Computed values

crystal & symmetry & system & functional & remark & result \\
\hline
Mn$_{2}$Cr$_{3}$GaS$_{8}$ & R$\bar{3}$m, #166 & neutral chromium-on-manganese antisite defect (CrMn), 28-atom simulation cell, with respect to the elemental phases & TM & doubtful: it includes the strain energy of another functional's geometry & formation energy E$_{f}$ 0.85 eV \\
Sr$_{2}$NiH$_{5}$ & I4mm, #107 & neutral strontium vacancy (VSr), 32-atom simulation cell, with respect to the elemental phases & HSE06 & doubtful: it includes the strain energy of another functional's geometry & formation energy E$_{f}$ 1.27 eV \\
Ti6Ta2Mo & P-3 & (0001) surface, 5.6 Å film & HSE06 & - & calculated band gap E$_{g}$ 0.00 eV \\
hafnium nitride (HfN) & P6$_{3}$/mmc, #194 & neutral hafnium vacancy (VHf), supercell size: 36 atoms, chemical potential limit: N-rich & HSE06 & doubtful: it includes the strain energy of another functional's geometry & formation energy E$_{f}$ 0.05 eV \\
Ba$_{2}$ScP$_{2}$ & C2/c, #15 & substitutional carbon on the phosphorus site (CP), 1 in every 12 substituted & MS0 & doubtful: it includes the strain energy of another functional's geometry & substitution energy 3.30 eV \\
V$_{3}$Ru (110) & Fm$\bar{3}$m, #225 & thickness t = 8.4 Å & PET-OMAD-S (machine-learned potential) & - & γ$_{surf}$ 2.89 J m⁻² \\
VSnS$_{4}$ & Pmn2$_{1}$, #31 & 2D form, 1 layer thick & HSE06+D3(BJ) & - & calculated band gap E$_{g}$ 0.35 eV \\
Hf$_{2}$ZrTi$_{3}$N$_{6}$ & P3m1, #156 & substitutional tantalum on the hafnium site (TaHf) (site 2 of 2), 1 in every 8 substituted & optPBE-vdW & doubtful: the average over energy may be far from the value at the Fermi level itself, and can even change the other way & density of states within about 0.4 eV of the Fermi energy 0.342 states/eV per atom \\
Ca6S2OCl6 & P-31m & - & HSE06+D3 & - & effective mass of electrons 0.75 m_0 \\
Rh$_{2}$CoSn (100) & I4/mmm, #139 & thickness t = 4.0 Å & PBEsol+SOC & - & density of states within about 0.2 eV of the Fermi energy 1.247 states/eV per atom; maximum site-projected spin moment 1.846 μ_B; largest magnitude of the atomic orbital moment μ$_{L}$ 0.078 μ_B \\
BaAuGe & P-6m2 & (11-20) surface, 11.1 Å film & BEEF-vdW & - & vacuum work function 3.47 eV \\
NbRu3 & I4/mmm & (100) surface, 7.7 Å film & r2SCAN & - & density of states within about 0.2 eV of the Fermi energy 1.078 states/eV per atom \\
Ge$_{5}$Si$_{3}$C$_{6}$ & Cm, #8 & substitutional aluminum on the silicon site (AlSi) (site 3 of 3), 1 in every 9 substituted & LDA & - & density of states within about 0.4 eV of the Fermi energy 0.139 states/eV per atom \\
HfWO4 & I41md & (110) surface, 9.6 Å film & r²SCAN+D3(BJ)-ATM & - & E$_{vac}$ − E$_{CBM}$ 4.26 eV \\
Ti$_{8}$C$_{3}$N$_{4}$ & C2/m, #12 & substitutional phosphorus on the carbon site (PC) (site 2 of 2), 1 in every 6 substituted & MS0 & doubtful: it includes the strain energy of another functional's geometry & substitution energy 2.02 eV \\
Mn$_{3}$Pt & Pm$\bar{3}$m, #221 & - & PBEsol & - & a 3.592 Å; calculated density 12.89 g/cm^3; avg. NN distance r$_{NN}$ 2.540 Å; minimum nearest-neighbour distance 2.540 Å \\